Computed values

1. Al2Se3 [R3, no. 146], As incorporated on the Se sublattice (site 2 of 4), 1 out of 24: r²SCAN net magnetic moment of the simulation cell (spin only) 0.999 Bohr magnetons, largest single-site spin moment (m_max) 0.075 Bohr magnetons
2. Hf3ZrSe7Te [Cm, no. 8]: PBE+D3(BJ) cell length a 13.96 angstrom, b-axis lattice constant 3.728 angstrom, c lattice constant 12.97 angstrom, density ρ 7.271 g/cm^3, average nearest-neighbour interatomic distance 2.675 angstrom, conventional unit-cell parameter β 117.8 degrees
3. Lu4S5O [C2]: GGA-PBEsol ε∞ (isotropic average) 6.575, n∞ (orientational average) 2.564
4. zinc-blende AlP [F-43m], (110) surface, 3.9 Å film: GGA-PBEsol theoretical bandgap 2.23 eV [experiment: bulk AlP (zincblende, F-43m): band gap 2.45 eV (298 K, indirect)]
5. Ta3Sn [Pm-3n, no. 223], Nb incorporated on the Ta sublattice, 1 out of 24: WC (remark: doubtful: it includes the strain energy of another functional's geometry) ΔE_sub -0.20 eV
6. 4H-Ge [P63/mmc], Al substituting for Ge (site 2 of 2), 1 in 32: optB86b-vdW theoretical HOMO-LUMO energy gap ΔEHL 0.000 eV
7. AuTlSe2 [I-4m2, no. 119]: PET-MAD-S 1.6 (machine-learned potential) volume per atom 25.6 Å3/atom
8. Ge2SiC [P-4m2, no. 115], neutral C antisite on the Si site, 32-atom host supercell: GFN1-xTB (tight binding) density of states within about 0.4 eV of the Fermi energy 0.108 states/eV per atom
9. Al2PAs(11-20) surface [R3m, no. 160], 11.8 Å thick film: HSE theoretical min. direct gap 2.194 eV
10. ZrSnS4(110) surface [Imma, no. 74], 7.7 Å thick film: GGA-PBEsol surface energy γ 0.42 J m⁻²
11. HfO2(001) surface [Pbca, no. 61], 5.0 Å thick film: vdW-DF-cx ionization energy 7.29 eV
12. CoNiSi4(100) surface [P4/nmm, no. 129], 3.8 Å thick film: GGA-PBEsol WF 4.72 eV
13. Hf2MnCo [P4/mmm], (110) surface, 8.8 Å film: GGA-PBE (remark: doubtful) theoretical bandgap 0.00 eV
14. Zr2N2S [P63/mmc], As substituting for S, 12.5% As: GGA-PBEsol (remark: doubtful) net magnetic moment of the simulation cell (spin only) 0.333 Bohr magnetons, largest single-site spin moment (m_max) 0.099 Bohr magnetons
15. LiMg2(10-10) surface [R32, no. 155], 9.5 Å thick film: GGA-PBE average nearest-neighbour interatomic distance 3.051 angstrom, slab thickness d between the centres of the outermost atoms 8.130 angstrom, shortest interatomic contact 3.004 angstrom
16. Ga2PAs [P3m1], (11-20) surface, 7.9 Å film: GGA-PBE average nearest-neighbour interatomic distance 2.378 angstrom, slab thickness d between the centres of the outermost atoms 6.590 angstrom, shortest interatomic contact 2.325 angstrom
17. Li2IrReO6 [R-3, no. 148]: GGA-PBE incompressibility 160 GPa
18. GeSe2 [P-3m1, no. 164]: GGA-PBE density of states within about 0.4 eV of the Fermi energy 0.302 states/eV per atom
19. Ge2NI [Pmn21, no. 31]: LDA theoretical min. direct gap 0.946 eV
20. Bi3SbTe6 [Cm, no. 8], atomically thin sheet, 2 ML: HSE03 theoretical min. direct gap 0.728 eV
21. face-centered cubic Pd(001) surface, 15.5 Å thick film: GGA-PBEsol WF 5.22 eV [experiment: Pd (Fm-3m): work function 5.12 eV (given as chemical potential of solid metal)]
22. WCrSi4 [C2/m, no. 12]: r²SCAN+rVV10 volume per atom 12.5 Å3/atom
23. HfNbCN [R3m, no. 160], neutral C antisite on the N site, 28-atom host supercell: GGA-PBE density of states within about 0.4 eV of the Fermi energy 0.314 states/eV per atom
24. Ta2NiSe5 [Cmcm], sheet, 1 layer: PBE+D3(BJ) WF 4.91 eV